zinc monoselenide (space group F-43m), (111) ESF by PBEsol on r²SCAN geometries (remark: not checked against measurements) -> planar fault energy 19.0 mJ/m²
gallium mononitride (space group P6_3mc), intrinsic I_2 fault on the (0001) plane, 3% tensile strain normal to the plane, including the work done against the constant normal stress by r2SCAN meta-GGA (remark: not checked against measurements) -> planar fault energy 43.6 mJ/m²
gallium monophosphide (space group F-43m), APB on (110), offset in-plane from the ideal structure, free-electron density n_e = 10×10²⁰/cm³ by r2SCAN meta-GGA (remark: not checked against measurements) -> planar fault energy 546 mJ/m²
indium monophosphide (space group P6_3mc), IDB* configuration of the (11-20) inversion domain boundary by LDA on r²SCAN geometries (remark: not checked against measurements) -> planar fault energy 219 mJ/m²
cadmium(II) telluride (space group F-43m), (111) ISF, hole concentration 2×10²⁰ cm⁻³ by LDA on r²SCAN geometries (remark: not checked against measurements) -> planar fault energy 14.7 mJ/m²
AlAs (space group F-43m), shifted antiphase boundary on (110), after sliding sideways from the ideal structure by LDA on r²SCAN geometries (remark: not checked against measurements) -> planar fault energy 621 mJ/m²
Zr (space group P63/mmc), I3 (T2) stacking fault on (0001) by PBEsol on r²SCAN geometries (remark: not checked against measurements) -> planar fault energy 334 mJ/m²
carborundum (space group P6_3mc), double Shockley-type stacking fault (DSSF) with Zhdanov notation (6,2) on (0001), 4H polytype, Zhdanov notation read towards the Si face, 3% tensile strain normal to the plane, work against the constant normal stress included by r2SCAN meta-GGA (remark: not checked against measurements) -> planar fault energy 22.8 mJ/m²